{"formula": "Al4P3N", "sg": "Pm-3m", "xc": "DFT (LDA)", "transverse acoustic velocity vT in polycrystalline form [km/s]": 4.913, "θD from elastic constants [K]": 674.1}
{"formula": "La2Ag2ZnHgGa4", "sg": "C222", "xc": "MACE-MPA-0 (machine-learned potential)", "transverse acoustic velocity vT in polycrystalline form [km/s]": 2.004, "θD from elastic constants [K]": 239.5}
{"formula": "intermetallic Hf4Nb4Ni3Pd", "sg": "I4mm", "xc": "SevenNet-0 (machine-learned potential)", "transverse acoustic velocity vT in polycrystalline form [km/s]": 1.368, "θD from elastic constants [K]": 179.3}
{"formula": "indium aluminum gallium nitride (In3Al2GaN6)", "sg": "C2/m", "xc": "DFT-r2SCAN", "transverse acoustic velocity vT in polycrystalline form [km/s]": 4.242, "θD from elastic constants [K]": 638.1}
{"formula": "iron aluminum gallium oxide (Fe2AlGa3O8)", "sg": "R-3m", "xc": "DFT-PBEsol", "remark": "not the ground state", "transverse acoustic velocity vT in polycrystalline form [km/s]": 3.556, "θD from elastic constants [K]": 546.7}
{"formula": "Cd2Si2PSb2As", "sg": "C2", "xc": "DFT-PBEsol", "transverse acoustic velocity vT in polycrystalline form [km/s]": 2.346, "θD from elastic constants [K]": 264.0}
{"formula": "AcAg2BSe2S2", "sg": "C2", "xc": "SevenNet-0 (machine-learned potential)", "transverse acoustic velocity vT in polycrystalline form [km/s]": 1.702, "θD from elastic constants [K]": 203.7}
{"formula": "barium strontium lanthanum oxide (Ba2SrLaO4)", "sg": "C2/m", "xc": "MACE-MPA-0 (machine-learned potential)", "transverse acoustic velocity vT in polycrystalline form [km/s]": 2.633, "θD from elastic constants [K]": 321.1}
{"formula": "MgCd3SeTe3", "sg": "Amm2", "xc": "DFT-PBEsol", "transverse acoustic velocity vT in polycrystalline form [km/s]": 1.604, "θD from elastic constants [K]": 168.6}
{"formula": "In6P3SbAs2", "sg": "C2/m", "xc": "DFT-PBEsol", "transverse acoustic velocity vT in polycrystalline form [km/s]": 2.162, "θD from elastic constants [K]": 256.2}
{"formula": "HfZrGe2Sb2", "sg": "Imma", "xc": "PET-OMAD-S (machine-learned potential)", "transverse acoustic velocity vT in polycrystalline form [km/s]": 2.811, "θD from elastic constants [K]": 338.9}
{"formula": "intermetallic CaEu2Zn2Ga", "sg": "I4mm", "xc": "PET-OMat-S (machine-learned potential)", "transverse acoustic velocity vT in polycrystalline form [km/s]": 2.003, "θD from elastic constants [K]": 222.8}
{"formula": "ordered W0.5Mo0.5Pt", "sg": "Pmmm", "xc": "DFT-r2SCAN", "transverse acoustic velocity vT in polycrystalline form [km/s]": 2.900, "θD from elastic constants [K]": 388.2}
{"formula": "scandium indium aluminum nitride (Sc2InAl3N6)", "sg": "Pm", "xc": "DFT-PBEsol", "transverse acoustic velocity vT in polycrystalline form [km/s]": 5.435, "θD from elastic constants [K]": 831.9}
{"formula": "TeSe5", "sg": "C2", "xc": "PET-OMAD-S (machine-learned potential)", "transverse acoustic velocity vT in polycrystalline form [km/s]": 2.018, "θD from elastic constants [K]": 225.7}
{"formula": "intermetallic Co4Pt5", "sg": "I4/mmm", "xc": "DFT-PBEsol", "transverse acoustic velocity vT in polycrystalline form [km/s]": 2.497, "θD from elastic constants [K]": 351.8}